formula & case & method & remark & O 1s CEBE (vs. vacuum, calibrated to one measured line) [eV] & O 1s binding energy shift relative to the substrate peak [eV] \\
\hline
dried amorphous SiO2, with strained, exposed Si and 1.4 free OH per nm² & surface O atom (bonded to H and Si; 0.3 Å below the surface's top heavy atom; one of 2 alike) & HSE06 ΔSCF on r2SCAN+rVV10 geometries & its lab check passed, but had no case like this; one small patch, and a learned potential made the glass; the surface is metastable, as it has a lower form & 538.63 & 0.47 \\